Simulation summary

- α-cristobalite SiO2(101) (4.9 single silanols per nm²) with adsorbed SF4, non-dissociative adsorption, θ = 0.61 nm⁻²: r²SCAN+rVV10 substrate deformation energy E_def,sub 0.20 eV, energy cost of distorting the adsorbate from its free geometry to its adsorbed geometry 0.15 eV, interaction energy between the deformed adsorbate and the deformed surface -0.90 eV, E_ads,nl (nonlocal dispersion part of the adsorption energy) -0.19 eV, ΔZPVE upon adsorption 0.02 eV, highest adsorbate harmonic frequency 867 cm⁻¹
- H2Se on β-Si3N4(0001) with surface coverages of 6.0 NH2/nm² and 6.0 NH/nm², non-dissociative adsorption, θ = 0.67 nm⁻²: r²SCAN+rVV10 (remark: at best metastable, as a reacted form is lower in r2SCAN+rVV10) substrate deformation energy E_def,sub 0.02 eV, energy cost of distorting the adsorbate from its free geometry to its adsorbed geometry 0.00 eV, interaction energy between the deformed adsorbate and the deformed surface -0.34 eV, E_ads,nl (nonlocal dispersion part of the adsorption energy) -0.14 eV, ΔZPVE upon adsorption 0.05 eV, highest adsorbate harmonic frequency 2394 cm⁻¹
- O2 on freestanding 1L-WSe2, non-dissociative adsorption, θ = 0.66 nm⁻²: r²SCAN+rVV10 substrate deformation energy E_def,sub 0.00 eV, energy cost of distorting the adsorbate from its free geometry to its adsorbed geometry 0.00 eV, interaction energy between the deformed adsorbate and the deformed surface -0.11 eV, E_ads,nl (nonlocal dispersion part of the adsorption energy) -0.08 eV, ΔZPVE upon adsorption 0.01 eV, highest adsorbate harmonic frequency 1619 cm⁻¹
- BH3 adsorbed on bare Ru(0001), coverage 0.99 per nm², intact: r²SCAN+rVV10 substrate deformation energy E_def,sub 0.20 eV, energy cost of distorting the adsorbate from its free geometry to its adsorbed geometry 1.27 eV, interaction energy between the deformed adsorbate and the deformed surface -4.76 eV, E_ads,nl (nonlocal dispersion part of the adsorption energy) -0.22 eV, ΔZPVE upon adsorption 0.03 eV, highest adsorbate harmonic frequency 1845 cm⁻¹
- CoCp(CO)2 adsorbed on bare α-Al2O3(0001), non-dissociative adsorption, θ = 0.73 nm⁻²: r²SCAN+rVV10 substrate deformation energy E_def,sub 0.60 eV, energy cost of distorting the adsorbate from its free geometry to its adsorbed geometry 0.12 eV, interaction energy between the deformed adsorbate and the deformed surface -2.41 eV, E_ads,nl (nonlocal dispersion part of the adsorption energy) -0.49 eV
- C2H6 on mono-H-terminated Ge(100)-(2×1), both dimer atoms carrying one H each, non-dissociative adsorption, θ = 0.78 nm⁻²: r²SCAN+rVV10 substrate deformation energy E_def,sub 0.00 eV, energy cost of distorting the adsorbate from its free geometry to its adsorbed geometry 0.00 eV, interaction energy between the deformed adsorbate and the deformed surface -0.19 eV, E_ads,nl (nonlocal dispersion part of the adsorption energy) -0.15 eV
- H2S on freestanding 1L-MoS2, non-dissociative adsorption, θ = 0.72 nm⁻²: r²SCAN+rVV10 substrate deformation energy E_def,sub 0.00 eV, energy cost of distorting the adsorbate from its free geometry to its adsorbed geometry 0.00 eV, interaction energy between the deformed adsorbate and the deformed surface -0.16 eV, E_ads,nl (nonlocal dispersion part of the adsorption energy) -0.11 eV, ΔZPVE upon adsorption 0.02 eV, highest adsorbate harmonic frequency 2705 cm⁻¹
- adsorbed SnCl4 on the hydroxylated (-111) surface of monoclinic HfO2, with 2.3 terminal and 2.3 bridging OH groups per nm², non-dissociative adsorption, θ = 0.76 nm⁻²: r²SCAN+rVV10 (remark: a bond of the surface opens) substrate deformation energy E_def,sub 1.40 eV, energy cost of distorting the adsorbate from its free geometry to its adsorbed geometry 1.78 eV, interaction energy between the deformed adsorbate and the deformed surface -5.35 eV, E_ads,nl (nonlocal dispersion part of the adsorption energy) -0.64 eV, ΔZPVE upon adsorption 0.03 eV, highest adsorbate harmonic frequency 373 cm⁻¹
- AlMe3 adsorbed on W(110), with half a layer of O in threefold hollows (2×1), coverage 0.88 per nm², intact: r²SCAN+rVV10 (remark: at best metastable, as a reacted form is lower in r2SCAN+rVV10) substrate deformation energy E_def,sub 0.64 eV, energy cost of distorting the adsorbate from its free geometry to its adsorbed geometry 1.64 eV, interaction energy between the deformed adsorbate and the deformed surface -3.62 eV, E_ads,nl (nonlocal dispersion part of the adsorption energy) -0.52 eV
- tricarbonyl(1,3-cyclohexadiene)ruthenium adsorbed on Si(100)-(2×1), with one Cl on each dimer atom, non-dissociative adsorption, θ = 0.85 nm⁻²: r²SCAN+rVV10 substrate deformation energy E_def,sub 0.00 eV, energy cost of distorting the adsorbate from its free geometry to its adsorbed geometry 0.00 eV, interaction energy between the deformed adsorbate and the deformed surface -0.45 eV, E_ads,nl (nonlocal dispersion part of the adsorption energy) -0.33 eV
- B2H6 adsorbed at the hydroxylated (001) surface of anatase TiO2, with a terminal OH density of 4.7 nm⁻², non-dissociative adsorption, θ = 0.78 nm⁻²: r²SCAN+rVV10 (remark: the real surface's reconstruction is left out) substrate deformation energy E_def,sub 0.01 eV, energy cost of distorting the adsorbate from its free geometry to its adsorbed geometry 0.00 eV, interaction energy between the deformed adsorbate and the deformed surface -0.32 eV, E_ads,nl (nonlocal dispersion part of the adsorption energy) -0.16 eV
- AlCl3 on Cl-terminated Si0.5Ge0.5(100)-(2×1), with one Cl per dimer atom, non-dissociative adsorption, θ = 0.82 nm⁻²: r²SCAN+rVV10 (remark: one random arrangement of the alloy) substrate deformation energy E_def,sub 0.33 eV, energy cost of distorting the adsorbate from its free geometry to its adsorbed geometry 0.26 eV, interaction energy between the deformed adsorbate and the deformed surface -1.21 eV, E_ads,nl (nonlocal dispersion part of the adsorption energy) -0.34 eV, ΔZPVE upon adsorption 0.02 eV, highest adsorbate harmonic frequency 588 cm⁻¹